Compound & Symmetry & Theory & Remark & ΔH_mix relative to WSiO₄ (I41md) and TiSiO₄ (I41md) [meV/atom] \\
\hline
TiWSi2O8 & Imm2 & DFT (r2SCAN) & doubtful: the cell and its end members may not have kept one structure & -24.82 \\